Calculated properties

[DD-PBE0 on HSE06 geometries] monoclinic hafnium dioxide, S-Ta pair (S(O)–Ta(Hf)), charge 0, spin 1/2, on the O site with 3 Hf at a mean 2.08 Å, about C1 symmetry, nucleus: Hf with 7 O at 2.04 to 2.24 Å, 3.35 Å from the atom with the most spin: net spin on the atom (in its Voronoi cell) = 0.011 electrons
[r²SCAN on HSE06 geometries] 4H-carborundum, Mg-Sc pair (Mg(Si)–Sc(Si)), 4H polytype, charge -1, spin 1, on the hexagonal site of Si and the quasi-cubic site of Si, about C1 symmetry, nucleus: Si with 4 C at 1.80 to 1.89 Å, 1.8 Å from the atom with the most spin (remark: the ground state is unsure): net spin on the atom (in its Voronoi cell) = 0.002 electrons